Simulation summary

hydroxylated (0001) surface of α-Al<sub>2</sub>O<sub>3</sub> with a bridging OH density of 15.3 nm⁻², Al atom (bonded to 4 Cl) of intact adsorbed Al2Cl6, adsorbate coverage of 0.73 per nm² by PBEsol ΔSCF on r2SCAN+rVV10 geometries (remark: its lab check passed, but had no case like this; partly dissociated, with a bond stretched by over 18%) => Al 2p3/2 relative binding energy (substrate line set to zero) 1.25 eV
AlN(0001), with three F for every four top Al atoms, surface Al atom (bonded to 3 N, and to O of the adsorbate; 1.7 Å below the adsorbate-free surface's top heavy atom) beside intact adsorbed MeOH, coverage 1.00 per nm² by HSE06 ΔSCF on r2SCAN+rVV10 geometries (remark: its lab check passed, but had no case like this; the slab has an unscreened polarization field; the slab's own field lowers the top's lines by roughly 0.55 eV against the substrate's; a bond of the surface opens) => Al 2p3/2 relative binding energy (substrate line set to zero) 0.35 eV